Within r²SCAN, Eu5Si3H (I422, #97) is found to have an elastic constant (C11) of 91.5 GPa, an elastic constant (C12) of 19.6 GPa, an elastic constant (C13) of 28.2 GPa, an elastic constant (C33) of 59.2 GPa, an elastic constant (C44) of 32.8 GPa and an elastic constant (C66) of 31.5 GPa.
Within r²SCAN, CaSn2O5 (Cmcm, #63) is found to have an elastic constant (C11) of 200 GPa, an elastic constant (C12) of 129 GPa, an elastic constant (C13) of 92.8 GPa, an elastic constant (C22) of 238 GPa, an elastic constant (C23) of 94.6 GPa and an elastic constant (C33) of 222 GPa.
HgCd2Se2S (Cmc2_1, #36) was studied in r2SCAN+rVV10, where its elastic constant (C44) equals 12.0 GPa, its elastic constant (C55) equals 12.0 GPa and its elastic constant (C66) equals 12.9 GPa.
Sr2Ag3Sn (Cm, #8) was studied in r²SCAN, where its elastic constant (C11) equals 64.1 GPa, its elastic constant (C12) equals 28.3 GPa, its elastic constant (C13) equals 31.0 GPa, its elastic constant (C22) equals 98.0 GPa, its elastic constant (C23) equals 30.5 GPa and its elastic constant (C33) equals 72.3 GPa.
Within r²SCAN, YCrB4 (Pbam) is found to have an elastic constant (C44) of 211 GPa, an elastic constant (C55) of 209 GPa and an elastic constant (C66) of 235 GPa.
Within r2SCAN+rVV10, gamma-ZnCl2 is found to have an elastic constant (C11) of 63.6 GPa, an elastic constant (C12) of 3.0 GPa, an elastic constant (C13) of 14.2 GPa, an elastic constant (C33) of 20.7 GPa, an elastic constant (C44) of 11.0 GPa and an elastic constant (C66) of 4.3 GPa.
Ba7Ca2Mn3Cr2O20 (C2/m, #12) was studied in r2SCAN+U, where its elastic constant (C46) equals -2.4 GPa.
Within r2SCAN+rVV10, C12H9GdN2O8 (Cc) is found to have an elastic constant (C44) of 15.9 GPa, an elastic constant (C55) of 9.3 GPa, an elastic constant (C66) of 19.3 GPa, an elastic constant (C15) of -5.4 GPa, an elastic constant (C25) of -1.8 GPa and an elastic constant (C35) of 1.0 GPa.
MgAgZn2 (Pmmn, #59) was studied in r²SCAN, where its elastic constant (C44) equals 16.8 GPa, its elastic constant (C55) equals 39.7 GPa and its elastic constant (C66) equals 44.7 GPa.
MnIn2AlS6 (C2/c, #15) was studied in r²SCAN, where its elastic constant (C46) equals 10.1 GPa.
Within r²SCAN, Mg6MnGa2 (Cm) is found to have an elastic constant (C46) of 5.6 GPa.
Within r²SCAN, CaCu2S2 (I4_1/amd, #141) is found to have an elastic constant (C11) of 74.7 GPa, an elastic constant (C12) of 21.5 GPa, an elastic constant (C13) of 38.9 GPa, an elastic constant (C33) of 134 GPa, an elastic constant (C44) of 16.8 GPa and an elastic constant (C66) of 15.7 GPa.